Simulation summary

substitutional S at the Ni site of the Σ5 (210)[001] symmetric tilt grain boundary in CsCl-type NiAl, substituting on the most compressed Ni site, one solute atom per 0.73 nm² by r2SCAN (remark: not checked against measurements) → segregation energy from a substitutional site in bulk NiAl (negative if bound) -1.19 eV